Simulation summary

Formula & Symmetry & Functional & Mass density [g/cc] & ⟨dNN⟩ [angstrom] & Length of lattice vector a [angstrom] & ⟨dNN⟩ (Nb site, 4-fold coordination) [angstrom] \\
\hline
Nb2Si3C5 & R3m & r²SCAN & 4.618 & 1.947 & 3.181 & 2.071 \\